At the r2SCAN+rVV10 level, TlSiTe3 in P-31m shows a density of states within about 0.2 eV of the Fermi level of 0.288 states/eV per atom. According to HSE, tetragonal Fe2IrZn in P4/mmm, no. 123 has a density of states within about 0.2 eV of the Fermi level of 0.285 states/eV per atom, a spin polarisation near the Fermi level of -45.80 % and a largest spin moment on one atom of 3.281 μB. According to PBEsol+SOC, tetragonal BaRu2Sb2 in I4/mmm, no. 139 has a density of states within about 0.2 eV of the Fermi level of 0.395 states/eV per atom. At the HSE03 level, tetragonal Ag2ZnIn in I-4m2, no. 119 shows a density of states within about 0.2 eV of the Fermi level of 0.247 states/eV per atom and a mean Fermi velocity of 10.86 10⁵ m/s. At the optB88-vdW+SOC level, cubic LuIrCoIn in F-43m, no. 216 shows a density of states within about 0.2 eV of the Fermi level of 0.463 states/eV per atom. At the LDA level, Bi2O2Te in I4/mmm (+0.8% biaxial strain in the (001) plane) shows a density of states within about 0.2 eV of the Fermi level of 0.068 states/eV per atom. At the mBEEF level, rhombohedral Ta2InC in R3m, no. 160 shows a density of states within about 0.2 eV of the Fermi level of 0.388 states/eV per atom and a mean Fermi velocity of 5.118 10⁵ m/s. According to LDA (VWN), tetragonal Ag2CuIn in P4/mmm, no. 123 has a density of states within about 0.2 eV of the Fermi level of 0.294 states/eV per atom and a mean Fermi velocity of 11.38 10⁵ m/s. At the LDA level, tetragonal HfPtAg2 in I4/mmm, no. 139 (on the lattice of HfPtPd2) shows a density of states within about 0.2 eV of the Fermi level of 0.457 states/eV per atom and a mean Fermi velocity of 4.488 10⁵ m/s. At the rVV10 level, triclinic TaN2F4 in P-1, no. 2 (-1.5% uniaxial strain along [001]) shows a density of states within about 0.2 eV of the Fermi level of 0.682 states/eV per atom. At the r²SCAN level, NiCoO2 in R-3m (+1.2% biaxial strain in the (0001) plane) shows a density of states within about 0.2 eV of the Fermi level of 0.204 states/eV per atom, a mean Fermi velocity of 4.080 10⁵ m/s, an energy relative to the unstrained cell of 2.984 meV/atom and a mean in-plane stress, positive in tension of 4.151 GPa. At the rev-vdW-DF2 level, tetragonal ordered In0.5Al0.5Si in P4/mmm, no. 123 shows a density of states within about 0.2 eV of the Fermi level of 0.441 states/eV per atom and a mean Fermi velocity of 9.296 10⁵ m/s. According to MS0, ScNb4Cu in P4/mmm (on the lattice of ScZr4Cu) has a density of states within about 0.2 eV of the Fermi level of 1.536 states/eV per atom. At the GGA-PBEsol level, rhombohedral Sb4AlN5 in R3m, no. 160 (on the lattice of In4AlN5) shows a density of states within about 0.2 eV of the Fermi level of 0.326 states/eV per atom. At the HISS level, cubic TiW2 in Fd-3m, no. 227 shows a density of states within about 0.2 eV of the Fermi level of 0.266 states/eV per atom. At the GGA-PBEsol level, tetragonal HfZnAl2 in I4/mmm, no. 139 shows a density of states within about 0.2 eV of the Fermi level of 0.668 states/eV per atom, a mean Fermi velocity of 4.774 10⁵ m/s, a shear modulus (Hill average) of 61.03 GPa, a Young's modulus (Hill average) of 154.3 GPa, an elastic constant C11 of 158.0 GPa and an elastic constant C12 of 111.6 GPa. According to r2SCAN+rVV10, trigonal Pt3Se4Te2 in P-3m1, no. 164 has a density of states within about 0.2 eV of the Fermi level of 0.251 states/eV per atom. According to HISS, gamma-TiAl (-3% uniaxial strain along [001]) has a density of states within about 0.2 eV of the Fermi level of 0.519 states/eV per atom, a mean Fermi velocity of 5.874 10⁵ m/s, an energy relative to the unstrained cell of 6.445 meV/atom and a uniaxial stress, positive in tension of -3.920 GPa. According to LDA, hexagonal Zn3Ru in P63/mmc, no. 194 has a density of states within about 0.2 eV of the Fermi level of 0.404 states/eV per atom. At the HSE level, rhombohedral LaScPS in R3m, no. 160 (on the lattice of LaYPS) shows a density of states within about 0.2 eV of the Fermi level of 0.345 states/eV per atom and a mean Fermi velocity of 6.439 10⁵ m/s. According to WC, Hf2ZrN in Cmmm has a density of states within about 0.2 eV of the Fermi level of 0.453 states/eV per atom and a mean Fermi velocity of 3.856 10⁵ m/s. According to sX-LDA, trigonal LaAl2Si2 in P-3m1, no. 164 has a density of states within about 0.2 eV of the Fermi level of 0.351 states/eV per atom. According to MS-B86bl, trigonal Au2In2Sb in P-3m1, no. 164 (-1.5% uniaxial strain along [11-20]) has a density of states within about 0.2 eV of the Fermi level of 0.381 states/eV per atom. At the LAK level, Y2Ir2Li in Immm shows a density of states within about 0.2 eV of the Fermi level of 0.381 states/eV per atom.